DFT results

* reconstructed clean C54-TiSi2(001) after adsorption of 3.8 I per nm², removal of one surface atom as TiI(g), 1.57 nm² supercell: r²SCAN+rVV10 (remark: not checked against measurements; a rebuilt layer, which a real surface needn't reach; an upper bound; r2SCAN+rVV10's magnetism here may be an artefact) removal energy (at the easiest site found, with any ligands taken from the surface) 6.01 eV
* GaAs(110) + 4.4 H/nm² (adsorbed on the bare surface), removal of one surface atom as AsH3(g), 1.35 nm² supercell: HSE06//r²SCAN+rVV10 (remark: not checked against measurements; an upper bound) removal energy (at the easiest site found, with any ligands taken from the surface) 2.45 eV
* Ge(100)-(2×1) whose dimer atoms each bear one Cl, after 3.1 O per nm² have adsorbed, removal of one surface atom as GeO(g), 1.28 nm² supercell: RPBE//r²SCAN+rVV10 (remark: not checked against measurements; a rebuilt layer, which a real surface needn't reach; an upper bound) removal energy (at the easiest site found, with any ligands taken from the surface) 1.91 eV
* 4H-SiC(0001), with one H on each top Si atom, after replacing 12.2 H per nm² by Br, removal of one surface atom as SiBr4(g), 0.98 nm² cell: r²SCAN+rVV10 (remark: not checked against measurements; a rebuilt layer, which a real surface needn't reach; an upper bound; on the hexagonally stacked one of this polytype's two terraces) removal energy (at the easiest site found, with any ligands taken from the surface) -0.02 eV